crystal	case	method	remark	result
H2O adsorbed on low-cristobalite SiO2(101) with a surface OCH3 density of 4.9 nm⁻²	molecular adsorption, coverage 0.61 nm⁻²	r2SCAN+rVV10	at best metastable, as a reacted form is lower in r2SCAN+rVV10	total Bader charge summed over the adsorbate atoms, net of nuclear charge -0.02 e; vacuum level shift ΔE_vac due to adsorption 0.30 eV
SiH2I2/(2×2)-O/Ru(0001) with a quarter monolayer of hcp-site O	molecular adsorption, coverage 0.99 nm⁻²	r2SCAN+rVV10	at best metastable, as a reacted form is lower in r2SCAN+rVV10	total Bader charge summed over the adsorbate atoms, net of nuclear charge 0.41 e; ΔΦ 0.56 eV